Computed values

Compound	Space group	Case	Functional	Remark	Minimum phonon frequency over q-points commensurate with a small supercell at a shear strain of 21% (excluding acoustic modes at Γ, imaginary given as negative) [THz]
TiAl	P4/mmm	L10 structure, in shear on (110) along [1-10], other stresses relaxed	r2SCAN meta-GGA	run without spin, though a magnetic state lies lower at the highest stress	1.62